{"formula": "tetragonal LaCo₂BP", "sg": "I4mm", "case": "neutral antisite boron on the phosphorus sublattice (B_P), 25-atom cell, from the pure elements", "xc": "MACE-MPA-0 (machine-learned potential)", "energy of formation [eV]": 1.52}
{"formula": "monoclinic Ga₄Al₂P₃Sb₃", "sg": "Pm", "case": "neutral vacant antimony site (Va_Sb) (next to 2 Al and 2 Ga), 24-atom cell, from the pure elements", "xc": "r2SCAN meta-GGA", "energy of formation [eV]": 3.17}
{"formula": "YPd5Sn", "sg": "P4/mmm", "case": "neutral Pd vacancy (12-fold site), 28-atom cell, from the pure elements", "xc": "r2SCAN meta-GGA", "energy of formation [eV]": 1.77}
{"formula": "trigonal ordered In₀.₇₅Al₀.₂₅Sb", "sg": "P3m1", "case": "neutral antisite indium on the aluminum sublattice (In_Al), 32-atom cell, from the pure elements", "xc": "PET-OMat-S (machine-learned potential)", "energy of formation [eV]": -0.05}
{"formula": "orthorhombic Nb₁₃Au₃", "sg": "Amm2", "case": "neutral antisite gold on the niobium sublattice (Au_Nb) (site 2 of 7), 32-atom cell, Nb-rich", "xc": "DFT (PBEsol)", "energy of formation [eV]": 0.30}
{"formula": "Zr2ZnGa3", "sg": "R-3m", "case": "neutral O interstitial, 24-atom cell, from the pure elements", "xc": "DFT-LDA", "remark": "doubtful: it includes the strain energy of another functional's geometry", "energy of formation [eV]": -2.49}
{"formula": "hexagonal LaPO₄", "case": "neutral copper interstitial (Cuᵢ), 36-atom cell, from the pure elements", "xc": "HSE06 hybrid DFT", "energy of formation [eV]": 3.06}
{"formula": "rhombohedral LaGaO₃", "sg": "R-3c", "case": "neutral vacant gallium site (Va_Ga), 30-atom cell, from the pure elements", "xc": "PET-OMat-S (machine-learned potential)", "energy of formation [eV]": 8.15}
{"formula": "tetragonal Ti₂SiAs₃", "sg": "P-4m2", "case": "neutral vacant silicon site (Va_Si), 24-atom cell, from the pure elements", "xc": "r2SCAN meta-GGA", "energy of formation [eV]": -0.33}
{"formula": "hexagonal Ti₄GeC₂P", "sg": "P-6m2", "case": "neutral antisite phosphorus on the germanium sublattice (P_Ge), 32-atom cell, from the pure elements", "xc": "DFT (PBEsol)", "energy of formation [eV]": -0.34}
{"formula": "rhombohedral Na₂SrPbCl₆", "sg": "R3", "case": "neutral antisite sodium on the strontium sublattice (Na_Sr), 40-atom cell, from the pure elements", "xc": "HSE06 hybrid DFT", "remark": "doubtful: it includes the strain energy of another functional's geometry", "energy of formation [eV]": 5.07}
{"formula": "tetragonal CrNi₁₄Cu", "sg": "P4/mmm", "case": "neutral vacant nickel site (Va_Ni) (site 5 of 5), 32-atom cell, from the pure elements", "xc": "DFT (PBEsol)", "energy of formation [eV]": 1.80}
{"formula": "D019 WIr3", "sg": "P63/mmc", "case": "neutral N interstitial, 24-atom cell, Ir-rich", "xc": "DFT (PBEsol)", "energy of formation [eV]": 3.05}
{"formula": "famatinite-type In₀.₂₅Ga₀.₇₅N", "case": "neutral vacant nitrogen site (Va_N), 32-atom cell, from the pure elements", "xc": "PET-MAD-S 1.6 (machine-learned potential)", "energy of formation [eV]": 2.18}
{"formula": "orthorhombic La₃PdGe₃", "sg": "Imm2", "case": "neutral vacant lanthanum site (Va_La) (next to 5 Ge and 2 Pd), 35-atom cell, from the pure elements", "xc": "PET-OMAD-S (machine-learned potential)", "energy of formation [eV]": 2.70}
{"formula": "rhombohedral La₂Rh₃Ge", "sg": "R-3m", "case": "neutral boron interstitial (Bᵢ), 24-atom cell, from the pure elements", "xc": "r2SCAN meta-GGA", "energy of formation [eV]": 1.80}
{"formula": "tetragonal Y₂Pd₃RhGe₄", "sg": "P-4m2", "case": "neutral vacant palladium site (Va_Pd) (5-fold site), 40-atom cell, from the pure elements", "xc": "r²SCAN+D3(BJ)-ATM", "energy of formation [eV]": 1.49}
{"formula": "Rb2KNbO4", "sg": "I-42m", "case": "neutral O interstitial, 32-atom cell, from the pure elements", "xc": "r2SCAN meta-GGA", "energy of formation [eV]": 0.18}
{"formula": "trigonal FeNiAs", "sg": "P31m", "case": "neutral vacant arsenic site (Va_As) (next to 6 Fe and 3 Ni), 27-atom cell, from the pure elements", "xc": "r2SCAN meta-GGA", "remark": "not the ground state", "energy of formation [eV]": 1.16}
{"formula": "orthorhombic IrCu₂Al₄", "sg": "Cmmm", "case": "neutral vacant iridium site (Va_Ir), 28-atom cell, from the pure elements", "xc": "HSE06 hybrid DFT", "remark": "doubtful: it includes the strain energy of another functional's geometry", "energy of formation [eV]": 3.67}
{"formula": "tetragonal Y₄CNO₂", "sg": "I4/mmm", "case": "neutral vacant nitrogen site (Va_N), 32-atom cell, from the pure elements", "xc": "MS0", "remark": "doubtful: it includes the strain energy of another functional's geometry", "energy of formation [eV]": 3.88}
{"formula": "Ge7S3Se4", "sg": "Cm", "case": "neutral H interstitial, 42-atom cell, from the pure elements", "xc": "MACE-MPA-0 (machine-learned potential)", "energy of formation [eV]": 0.67}
{"formula": "ZnGa2O4", "sg": "Imma", "case": "neutral Zn vacancy, 28-atom cell, from the pure elements", "xc": "PET-OMat-S (machine-learned potential)", "energy of formation [eV]": 5.16}
{"formula": "Ca2Nb3O8", "sg": "C2/m", "case": "neutral Nb vacancy (site 2 of 2), 26-atom cell, from the pure elements", "xc": "r2SCAN meta-GGA", "remark": "doubtful: a missing or small moment may come from starting with too little spin, or none", "energy of formation [eV]": 0.25}